DFT results

LDA predicts that GeS (space group P6$_{3}$/mmc) (remark: doubtful: it includes the strain energy of another functional's geometry) has an E − E(Cmcm) of 92.16 meV per atom.